DFT results

Compound  Case  Functional  Remark  Result
Ru segregant at the coincidence interface between Mo(110) and β-Si3N4(0001)  lowest-energy site, one solute atom per 1.05 nm², 15:2 surface unit cell match, twist angle 19.5°, Si3N4 strain 3.6% and 1.5%  r²SCAN  an idealized interface, with no sites tried inside the Si3N4  shortest Ru-Si distance from the solute 2.36 Å; shortest Ru-Mo distance from the solute 2.50 Å; shortest Ru-N distance from the solute 3.23 Å; q_Bader of the Ru solute -0.99 e; volume of the Voronoi polyhedron around the Ru solute 15.2 Å3
Ru substituting for Co at the coincidence interface of Si-terminated CoSi2(111) with β-Si3N4(0001)  lowest-energy site, one solute atom per 0.49 nm², 4:1 surface unit cell match, twist angle 0°, Si3N4 strain -1.2% and -1.2%  r²SCAN  an idealized interface, with no sites tried inside the Si3N4  shortest Ru-Si distance from the solute 2.39 Å; q_Bader of the Ru solute -1.10 e; volume of the Voronoi polyhedron around the Ru solute 14.6 Å3